double perovskite Ba2MgWO6 [Fm-3m], start: r²SCAN by G0W0@r2SCAN → minimum direct band gap Eg (G0W0 on r2SCAN) 4.83 eV, G₀W₀/r²SCAN gap difference Eg(direct) − Eg(fundamental) 0.06 eV
CsCl-type CoBe, compare: elements by BEEF-vdW → energy of formation ΔEf at the BEEF-vdW level -0.257 eV per atom, BEEF-vdW ensemble spread in E_form 0.041 eV per atom